Computed values

| crystal | space group | case | method | remark | result |
|---|---|---|---|---|---|
| Al5IrPdSr | #44 | - | PET-OMat-S (machine-learned potential) | - | wavenumber of the lowest-lying optical phonon at the Brillouin zone centre (negative if imaginary) 68.93 cm⁻¹ |
| La2MgO2PdSb2 | #115 | - | MACE-MPA-0 (machine-learned potential) | - | incompressibility 77 GPa |
| Bi2ClS4Y | #12 | in the Bi2InS4Cl lattice | PET-OMAD-S (machine-learned potential) | - | GH 31.93 GPa; aggregate Young's modulus Y (VRH) 81.65 GPa; νH 0.278; longitudinal acoustic velocity (polycrystalline average) 4.114 km/s; transverse wave speed cT in a polycrystalline solid 2.280 km/s; θD from the mean sound velocity 267.2 K |
| MoO8WZr | #8 | - | revTPSS | - | electron band mass 0.83 mₑ |
| bismuthyl iodide | - | 2D sheet | PBEsol | - | computed VBM–CBM gap 1.55 eV |
| TaMnSe5 | P21/m | - | LDA | not the ground state | electronic DOS in a window of about ±0.4 eV centered on the Fermi energy 0.403 states/eV per atom; spin polarisation of the electronic states near the Fermi level 26.09 %; maximum local spin moment 3.438 μ_B |
| SnTiMoS6 | P3m1 | on the lattice of SnZrMoS6 | HSEsol+SOC | - | computed VBM–CBM gap 0.00 eV |
| ordered InP0.25Sb0.75 | #23 | - | optB88-vdW | doubtful: it includes the strain energy of another functional's geometry | heat of formation 0.08 eV atom⁻¹ |
| F6PtSr | #225 | +1.5% (001) biaxial strain | HSE06 | - | computed VBM–CBM gap 4.85 eV |
| Nb2ReS8W | #25 | Pmm2 chemical order, 57% hetero-pairs | r2SCAN+rVV10 | - | electronic DOS in a window of about ±0.4 eV centered on the Fermi energy 0.261 states/eV per atom; ΔE relative to the Pmm2 ordered structure (0% unlike pairs) -106.8 meV/atom |
| O6Ru2V | #136 | - | PBEsol | - | electronic DOS in a window of about ±0.4 eV centered on the Fermi energy 0.555 states/eV per atom |
| Co8TaTiW2 | #156 | - | r2SCAN | - | heat of formation -0.05 eV atom⁻¹ |
| IrU | #14 | +3% strain applied along the [010] axis | CHGNet 0.3.0 (machine-learned potential) | - | ΔE vs. the undeformed cell 1.708 meV/atom; uniaxial stress (tension positive) 0.804 GPa |
| AlGa4In3Sb8 | #6 | - | LDA | doubtful: it includes the strain energy of another functional's geometry | heat of formation -0.07 eV atom⁻¹ |
| AlMnV2 | #131 | in the V2MoAl lattice | LDA | - | electronic DOS in a window of about ±0.2 eV centered on the Fermi energy 0.734 states/eV per atom |
| BST 50/50 | #44 | - | r2SCAN | - | volume 12.5 A^3/atom |